MACE-MPA-0 (machine-learned potential) run on Zn₂Ga₃AlO₈ in No. 166, -0.75% isotropic strain within the (0001) plane finished: energy relative to the unstrained cell = 1.309 meV/atom, mean in-plane stress, positive in tension = -2.687 GPa
DFT (r2SCAN) run on D019 Ti3Ga in P63/mmc, +1.5% uniaxial strain along [11-20] finished: energy relative to the unstrained cell = 1.254 meV/atom, uniaxial stress, positive in tension = 1.854 GPa